Simulation summary

| Formula | Space group | System | Functional | Remark | Result |
|---|---|---|---|---|---|
| SiO2 (amorphous, 4.1 surface OH per nm²) | - | C atom (in a molecule with no bond to the surface; bonded to H, O and 2 C) of intact adsorbed iPrOH, at a coverage of 0.69/nm² | r2SCAN+rVV10 | one small patch, and a learned potential made the glass; the surface is metastable, as it has a lower form | length of the C–H bond 1.10 Å; length of the C–O bond 1.45 Å; smallest bonded C–C distance 1.51 Å; largest bond length d(C–C) 1.52 Å; height relative to the topmost heavy atom of the surface before adsorption 0.1 Å |
| unsupported (010) thin film of β-phase (C2/m) Ga2O3 with a thickness of 10 cation layers | - | ε_∥ = +2% (biaxial), both faces clean, (hkl) in the 12.2 × 3.0 × 5.8 Å setting | r2SCAN+rVV10 | not checked against measurements | ECN of cation layer 1 from each surface, averaged over the two sides 4.2; ECN of cation layer 2 from each surface, averaged over the two sides 4.4; ECN of cation layer 3 from each surface, averaged over the two sides 4.8; ECN of cation layer 4 from each surface, averaged over the two sides 4.9; ECN of cation layer 5 from each surface, averaged over the two sides 4.9 |
| a free-standing (110) film of 6 cation layers cut from tetragonal (P42/nmc) ZrO2 | - | indexed on a 3.6 × 3.6 × 5.2 Å cell, with 1 NH3 taken up on each face per 26 Å² cell | r2SCAN+rVV10 | not checked against measurements; it may have no barrier to the lower form; sensitive to the arrangement of H; only metastable | average bond length d of NH2 with 2 cation neighbors on the lower-vacuum-level side 2.33 Å; average Bader charge of NH2 bonded to 2 cations on the surface with the lower vacuum level -0.62 e; mean cation–O bond length for 2-coordinate O on the lower-vacuum-level side 2.04 Å; average QTAIM atomic charge of O coordinated to 2 cations at the surface with the lower vacuum level -1.27 e; mean cation–O bond length for 3-coordinate O on the lower-vacuum-level side 2.16 Å; average QTAIM atomic charge of O coordinated to 3 cations at the surface with the lower vacuum level -1.36 e |
| a free-standing (001) film of 6 cation layers cut from monoclinic (P21/c) HfO2 | - | at -3% biaxial strain, bare | r2SCAN+rVV10 | not checked against measurements | in-plane normal stress of the equally strained bulk along the 4.93 Å lattice vector (positive in tension) -14.52 GPa; bulk in-plane stress normal to the 4.93 Å cell axis at the film's strain (negative if compressive) -13.69 GPa; magnitude of the in-plane shear stress along the 4.93 Å cell edge in the bulk crystal at the same strain 0.00 GPa; surface stress component parallel to the 4.93 Å lattice vector (positive = tensile) 4.24 N/m; in-plane surface stress normal to the 4.93 Å lattice vector (positive = tensile) 6.20 N/m; surface shear stress magnitude along the 4.93 Å cell vector 5.49 N/m |
| the gas-phase ion-pair formation e⁻ + Ta(NtBu)(OH)2 → Ta(OH)2⁻ + NtBu⁺ (rearranged) + e⁻ | - | - | ωB97M-V//ωB97X-D3(BJ) | not checked against measurements | reaction threshold energy from thermochemistry at 0 K 11.19 eV |
| VBr2⁻(g) → VBr⁻(g) + Br(g) | - | - | ωB97M-V//ωB97X-D3(BJ) | not checked against measurements; a ground state's spin is unsure | dissociation energy at 0 K 4.55 eV |
| amorphous indium gallium zinc oxide with an atomic ratio of In:Ga:Zn = 10:1:1 | - | O atom (neighbours Zn at 1.99 Å (which has 4 O), Zn at 2.07 Å (5 O), In at 2.13 Å (4 O), In at 2.16 Å (4 O); 2.43 Å from the defect) at an O vacancy (charge 0; the missing O was bonded to 4 In; nearest metals In at 2.0 Å, In at 2.0 Å, In at 2.5 Å, In at 3.0 Å and Zn at 3.4 Å), broadening of 1 eV, energy axis shifted so the ZnO peak matches experiment | r2SCAN with a full core hole | such values missed their lab check; a learned potential made the glass; it may ionize in a larger cell | onset energy of the oxygen K-edge NEXAFS spectrum at the 0.25 Mb level 531.38 eV; intensity-weighted mean energy of the O K-edge absorption (528–548 eV) 538.21 eV; E_peak (O K-edge XAS, peak 1 of 3) 534.3 eV; O K-edge absorption peak energy (2nd of 3 peaks) 536.0 eV; energy of the 3rd of 3 absorption maxima at the oxygen K edge 542.9 eV |
| intermetallic Al3Hf | I4/mmm, #139 | randomly distributed Al vacancies, D0_22 phase, defects on 8% of Al sites, or 6.2 per 100 total sites | PBEsol | - | minimum Hf–Hf nearest-neighbor distance 3.01 Å; smallest separation between any hafnium atom and its nearest aluminum neighbour 2.73 Å; minimum Al–Al nearest-neighbor distance 2.62 Å |
| zinc-blende GaP | F-43m | B on Ga's site, neutral | PBEsol | - | radial distance R of the 4 nearest P atoms from B 2.07 Å; spring constant along the B–P axis for each of the 4 nearest P atoms 4.8 eV/Å² |
| a-Al2O3 with an OH site density of 7.2 sites/nm² | - | reaction O-H* + AlMe2(OiPr) → O-AlMe(OiPr)* + CH4 (AlMe2(OiPr) = isopropoxodimethylaluminium) at a full inhibitor layer of aniline (bound by aniline + OH* → C6H6N* + H2O; 4.5 per nm²), less one molecule per cell,, 1.11 nm² supercell | optB88-vdW//r2SCAN+rVV10 | not checked against measurements; an unconfirmed saddle; one patch of a glass that a learned potential made; other bonds change too; the slab has a lower form | TS energy relative to separated reactants -0.43 eV; activation barrier from the adsorbed state 0.70 eV; change in transition-state energy on inhibition, inhibited minus uninhibited, most favourable site on each surface 1.39 eV |
| bare W(110) | - | N atom (in C8H24N4Ta; bonded to 2 C and Ta) of reacted Ta(NMe2)5 (split into C8H24N4Ta (on W) and C2H6N (on W)), coverage 0.88 per nm² | PBEsol ΔSCF on r2SCAN+rVV10 geometries | its lab check passed, but had no case like this; other products may be lower; the hole is probably overscreened in this small cell; a charge-transfer final state, so the main line may lie higher | N 1s binding energy (referenced to the Fermi level, calibrated to one measured line) 398.24 eV |
| bare Mo(110) | - | MoCl5 adsorbed on a full inhibitor layer of acetone (bound by acetone → C3H5O* + ½ H2; 4.6 per nm²), 1.54 nm² cell | rev-vdW-DF2//r2SCAN+rVV10 | not checked against measurements; the adsorbed precursor is ionized, so this holds only at about one per cell | molecular adsorption energy (negative if bound) -1.45 eV |
| free pair of neutral palladium and tellurium atoms | - | most stable electronic state found | scalar-relativistic r2SCAN | - | energy difference ΔE between the second-lowest and lowest electronic configurations found at a separation of 1.5 Å 0.84 eV; energy difference ΔE between the second-lowest and lowest electronic configurations found at a separation of 2 Å 0.96 eV; energy difference ΔE between the second-lowest and lowest electronic configurations found at a separation of 2.2 Å 0.75 eV |
| the reaction Si2Cl6* → SiCl2SiCl3* + Cl* on Si-terminated Mo3Si(110) | - | - | harmonic transition-state theory on RPBE//rev-vdW-DF2 | DFT didn't follow the whole path; the reactant is unbound in this method, so this means little | decadic logarithm of the forward rate coefficient in s⁻¹ at 200 °C 10.8; decadic logarithm of the forward rate coefficient in s⁻¹ at 300 °C 11.1; decadic logarithm of the forward rate coefficient in s⁻¹ at 400 °C 11.2 |
| AlHF(ads) on Al3Ti(110) with Al termination | - | - | rev-vdW-DF2 | - | shortest interfacial Al–Ti bond, adsorbate Al to surface Ti 2.67 Å; shortest Al(adsorbate)–Al(surface) bond length 2.81 Å; shortest interfacial F–Al bond, adsorbate F to surface Al 1.89 Å; intra-adsorbate Al–F bond length 1.88 Å; intra-adsorbate Al–H bond length 1.60 Å |
| the gas-phase reaction YCp2(nPr) → YCp2 + nPr | - | - | PBE0-D3(BJ) | not checked against measurements | BDE at 298 K 271.4 kJ mol⁻¹; ΔS(298 K, 1 bar) for the reaction 200 J/(mol K) |
| aqueous cleavage of the Sn-O bond of Sn(OH)3-OSn(OH)2CH3 (a cluster model of a tin-oxo resist) by water | - | hydrolysis in pure water, 3 additional explicit water molecules | PBE0-D3(BJ)/SMD//B3LYP-D4 | this method missed its lab check; includes the metal's uptake of water; the metal may hold too few waters; forms with a further bridge, which can be much lower, were left out | ΔG_RC relative to isolated reactants (T = 25 °C) -36.5 kJ mol⁻¹; relative Gibbs free energy of the Sn–O cleavage TS at 25 °C (separated reactants = 0) -1.3 kJ mol⁻¹; product-complex free energy at 25 °C, referenced to the free reactants -8.9 kJ mol⁻¹ |
| iPrNH2 adsorbed on bare Cu(111) | - | molecular adsorbate, areal density 1.14 nm⁻² | r2SCAN+rVV10 | this method missed its lab check | adsorption energy, defined as E(adsorbate/surface) − E(surface) − E(free adsorbate) -1.08 eV |
| N_O defect in a-In-Ga-Zn-O with a cation ratio of In:Ga:Zn = 5:1:6 | - | oxygen site, original nearest neighbors: Ga 1.84 Å, In 2.06 Å, In 2.16 Å | r2SCAN | a learned potential made the glass; not checked against measurements, and a related check on crystals missed; the RPA puts such levels lower in energy; one site in one model | transition level (+/−) below E_c 0.69 eV |
| reaction Ta(HN(CH3)2)(N(CH3)2)(NH2)* → Ta(N(CH3)2)(NH2)* + HN(CH3)2* on N-terminated ε-TaN(10-11) | - | - | r2SCAN+rVV10//rev-vdW-DF2 | this method puts whole depositions too far uphill | reaction energy with each species adsorbed separately -0.59 eV |
| gas-phase dissociative ionization e⁻ + Sc(OMe)3 → Sc(OMe)2⁺ + OCH3 + 2 e⁻ | - | - | ωB97M-V//ωB97X-D3(BJ) | not checked against measurements | reaction threshold energy from thermochemistry at 0 K 10.51 eV |
| silicon-doped tetragonal-phase ZrO2 (P42/nmc), doping level 9.38% of cation sites | - | zero external stress, random alloy modelled by one Zr29Si3O64 SQS | r2SCAN+rVV10 | not checked against measurements; the tetragonal cell is distorted, and is tetragonal only on average; the cell is held, and may deform if free | average ion-clamped dielectric constant ε_∞ 4.90 |
| water interstitial (H2O or 2 OH) in amorphous In-Ga-Zn oxide of atomic ratio In:Ga:Zn = 5:1:3 | - | at a site beside a void where it rests at charge 0 as two hydroxyls, with O bonded to In at 2.15 Å, In at 2.31 Å, and O bonded to Zn at 2.25 Å, In at 2.35 Å, In at 2.42 Å | DD-PBE0 | a learned potential made the glass; not checked against measurements, and a related check on crystals missed; one site in one model; includes a lasting rearrangement of the glass | energy of the dissociated state (two OH groups) relative to the molecular state -1.21 eV |
| gaseous HfF2⁺ | - | doublet, cation of: hafnium difluoride | ωB97X-D3(BJ) | - | center–ligand internuclear distance R(Hf–F) 1.833 Å; F–Hf–F valence angle 109 degrees |